DFT results

O66.67Hf33.33 glass, interstitial B by HSE (remark: this method missed its lab check; a learned potential made the glass; only 2 of 6 sites gave a value) => spread (1σ) across sites of the vertical defect level above E_v for charge +2 to +1 0.33 eV